Calculated properties

monoclinic Ta6Mo3Fe [P21/m, No. 11] by r²SCAN → Fermi-level DOS projected onto Ta 5d orbitals (per eV per Ta atom) 0.53, Fermi-level DOS projected onto Mo 4d orbitals (per eV per Mo atom) 0.50, Fermi-level DOS projected onto Fe 3d orbitals (per eV per Fe atom) 0.70
monoclinic Ba2Sr2Ag3 [C2/m, No. 12] by r²SCAN → Fermi-level DOS projected onto Ba 5d orbitals (per eV per Ba atom) 0.90, Fermi-level DOS projected onto Sr 4d orbitals (per eV per Sr atom) 0.71, Fermi-level DOS projected onto Ag 4d orbitals (per eV per Ag atom) 0.021